Formula, Symmetry, Method, Result
zircon-type YAsO4, -, r²SCAN, "electrons per atom (filled shells, Y 4d) 1.1; band centre from the valence band top (filled shells, Y 4d) -2.69 eV; electrons per atom (filled shells, As 4s) 0.5; band centre from the valence band top (filled shells, As 4s) -7.86 eV; electrons per atom (filled shells, As 4p) 1.2; band centre from the valence band top (filled shells, As 4p) -4.37 eV"
CuFeCrO4, P4122, r²SCAN+U, "electrons per atom (filled shells, Cu 3d) 9.2; band centre from the valence band top (filled shells, Cu 3d) -3.67 eV; electrons per atom (filled shells, Fe 3d) 5.7; band centre from the valence band top (filled shells, Fe 3d) -5.76 eV; electrons per atom (filled shells, Cr 3d) 4.1; band centre from the valence band top (filled shells, Cr 3d) -2.21 eV"
ordered Rb0.75Na0.25Si, "P2_1/c, no. 14", r²SCAN, "electrons per atom (filled shells, Rb 4p) 6.0; band centre from the valence band top (filled shells, Rb 4p) -11.95 eV; electrons per atom (filled shells, Si 3p) 3.1; band centre from the valence band top (filled shells, Si 3p) -1.60 eV"
AlRhRuTa, "F-43m, no. 216", r²SCAN, "electrons per atom (filled shells, Al 3p) 2.2; band centre from the Fermi level (filled shells, Al 3p) -4.45 eV"
Sn8MnLa4, "Pmm2, no. 25", r²SCAN, "electrons per atom (filled shells, La 5d) 2.2; band centre from the Fermi level (filled shells, La 5d) -1.94 eV; electrons per atom (filled shells, La 4f) 0.1; band centre from the Fermi level (filled shells, La 4f) -1.31 eV; electrons per atom (filled shells, Mn 3d) 5.6; band centre from the Fermi level (filled shells, Mn 3d) -3.26 eV"
In2Pd4Sr3, "C2/m, no. 12", r²SCAN, "electrons per atom (filled shells, Pd 4d) 9.5; band centre from the Fermi level (filled shells, Pd 4d) -2.84 eV; electrons per atom (filled shells, In 5s) 1.4; band centre from the Fermi level (filled shells, In 5s) -5.72 eV; electrons per atom (filled shells, In 5p) 2.4; band centre from the Fermi level (filled shells, In 5p) -2.31 eV"
perovskite KCoF3, Pm-3m, r²SCAN+U, "electrons per atom (filled shells, K 3p) 6.0; band centre from the valence band top (filled shells, K 3p) -11.80 eV; electrons per atom (filled shells, Co 3d) 7.1; band centre from the valence band top (filled shells, Co 3d) -2.15 eV; electrons per atom (filled shells, F 2p) 5.8; band centre from the valence band top (filled shells, F 2p) -3.82 eV"
Ga4IrY, "Pmma, no. 51", r²SCAN, "electrons per atom (filled shells, Ga 4p) 2.1; band centre from the Fermi level (filled shells, Ga 4p) -4.23 eV"
Sc12AgIn3, P4/mmm, r²SCAN, "electrons per atom (filled shells, Sc 3d) 1.8; band centre from the Fermi level (filled shells, Sc 3d) -1.02 eV; electrons per atom (filled shells, Ag 4d) 9.7; band centre from the Fermi level (filled shells, Ag 4d) -4.85 eV; electrons per atom (filled shells, In 5s) 1.3; band centre from the Fermi level (filled shells, In 5s) -5.85 eV"
Mg2NbN3, C2/m, r²SCAN, "electrons per atom (filled shells, Nb 4d) 2.9; band centre from the valence band top (filled shells, Nb 4d) -3.92 eV; electrons per atom (filled shells, N 2p) 4.5; band centre from the valence band top (filled shells, N 2p) -2.64 eV"
ZrRb6F12, "R-3, no. 148", r²SCAN, "electrons per atom (filled shells, Rb 4p) 6.0; band centre from the Fermi level (filled shells, Rb 4p) -7.99 eV; electrons per atom (filled shells, Zr 4d) 1.5; band centre from the Fermi level (filled shells, Zr 4d) -4.05 eV; electrons per atom (filled shells, F 2p) 5.6; band centre from the Fermi level (filled shells, F 2p) -2.37 eV"
CsAcF4, P4/mmm, r²SCAN, "electrons per atom (filled shells, F 2p) 5.6; band centre from the valence band top (filled shells, F 2p) -0.83 eV"
junitoite (CaZn2Si2O7·H2O), -, r²SCAN, "electrons per atom (filled shells, Zn 3d) 9.9; band centre from the valence band top (filled shells, Zn 3d) -3.90 eV; electrons per atom (filled shells, H 1s) 0.4; band centre from the valence band top (filled shells, H 1s) -6.76 eV; electrons per atom (filled shells, Si 3p) 0.9; band centre from the valence band top (filled shells, Si 3p) -4.20 eV"
InPt2Y, "Amm2, no. 38", r²SCAN, "electrons per atom (filled shells, Y 4d) 1.9; band centre from the Fermi level (filled shells, Y 4d) -3.51 eV; electrons per atom (filled shells, Pt 5d) 9.0; band centre from the Fermi level (filled shells, Pt 5d) -3.52 eV; electrons per atom (filled shells, In 5s) 1.2; band centre from the Fermi level (filled shells, In 5s) -6.29 eV"
Cu2AgKCl4, "I222, no. 23", r²SCAN+rVV10, "electrons per atom (filled shells, Cl 3p) 5.6; band centre from the valence band top (filled shells, Cl 3p) -4.22 eV"
RhRuTiHf, "P4mm, no. 99", r²SCAN, "electrons per atom (filled shells, Hf 5d) 2.9; band centre from the Fermi level (filled shells, Hf 5d) -3.45 eV; electrons per atom (filled shells, Ti 3d) 2.7; band centre from the Fermi level (filled shells, Ti 3d) -2.88 eV; electrons per atom (filled shells, Ru 4d) 7.4; band centre from the Fermi level (filled shells, Ru 4d) -3.24 eV"